First-principles data

Crystal; Case; Functional; Remark; Arrhenius activation energy of the reaction from the adsorbed state (250 °C) [eV]; Log10 of the rate constant of the reaction from the adsorbed state in s⁻¹ (250 °C); Log10 of the reverse rate constant in s⁻¹ (250 °C); Log10 of the reaction probability per collision (250 °C)
α-cristobalite SiO2(101) with 4.9 Si-H per nm²; reaction Si-H* + MoCl5 → Si-Cl* + MoHCl4, 1.63 nm² cell, gas at 10 Pa; transition-state theory on HSE06-D3(BJ)//r2SCAN+rVV10; r2SCAN+rVV10 missed its lab check on sticking probabilities; 0.75; 4.7; 0.8; -7.0